First-principles data

* ZrC [Fm-3m], Mn migration by the vacancy mechanism, on C's site, paired with a vacancy of C: r²SCAN Bader charge on Mn at the saddle point -0.26 e, transition-state manganese magnetic moment 2.78 μ_B, relaxation volume at the saddle point 18.2 Å3, minimum Mn-C distance at the transition state 1.89 Å, minimum Mn-Zr distance at the transition state 2.32 Å
* ZrSi<sub>2</sub> [Cmcm, No. 63], manganese hopping between interstitial positions, unit cell chosen so that c < a < b: r²SCAN Bader charge on Mn at the saddle point 0.11 e, transition-state manganese magnetic moment 3.06 μ_B, relaxation volume at the saddle point 16.1 Å3, minimum Mn-Si distance at the transition state 2.32 Å, minimum Mn-Zr distance at the transition state 2.68 Å
* AuAl<sub>2</sub> [Fm-3m, No. 225], Mn<sub>Al</sub> center: r²SCAN QTAIM atomic charge q(Mn) 0.84 e, atomic magnetic moment of manganese 4.17 μ_B, Ω<sub>rel</sub> 2.5 Å3, nearest Mn–Au separation 2.66 Å, nearest Mn–Al separation 2.99 Å
* an extra Mn atom in organosilicate glass (SiCOH) with CH2 as a quarter of its bridges, charge 0, mean over cells: r²SCAN (remark: the glass is a bond-switching model) Bader net charge q<sub>B</sub> of Mn at the top of the migration barrier 0.79 e, M<sub>tot</sub> at the migration TS 5 μ_B, distance between Mn and the closest neighboring atom in the activated state of migration 1.66 Å, distortion energy of the amorphous matrix at the saddle point for migration 3.08 eV
* MoP [P-6m2, No. 187], vacancy-mediated migration of manganese, substituting for P, as a complex with a vacant P site: r²SCAN Bader charge of Mn in the lowest-energy configuration 0.33 e, m_Mn, lowest-energy state 3.32 μ_B, relaxation volume Ω<sub>rel</sub> of the lowest-energy state -2.6 Å3, shortest Mn–Mo interatomic distance in the most stable configuration 2.51 Å, shortest Mn–P interatomic distance in the most stable configuration 3.10 Å